1. AgMnZnAsTe4 (I-4, tetragonal): DFT-HSE06 calculated band gap 1.07 eV
2. Dy2RePt3Si4 (P-4m2, tetragonal): HSE12 calculated band gap 0.00 eV
3. ZrTiPt2Si2 (R3m, rhombohedral): DFT-HSE06 calculated band gap 1.83 eV
4. CaCoSb2 (P4/nmm, tetragonal), at 8 GPa: PBEsol+DMFT calculated band gap 0.00 eV
5. LuBiAl2O6 (P4/mmm, tetragonal): r2SCAN0 calculated band gap 5.43 eV
6. GeSe2 (Fdd2, orthorhombic), +2.4% biaxial strain in the (100) plane: revM06 calculated band gap 4.21 eV [lab value: unstrained GeSe2 (amorphous): optical gap 2.24 eV (298 K, approximate)]
7. Hg5Zn2Te7 (R-3m): WC calculated band gap 0.00 eV
8. Cr6IrRh (Pm-3, cubic), -2% biaxial strain in the (001) plane: DFT-r2SCAN calculated band gap 0.00 eV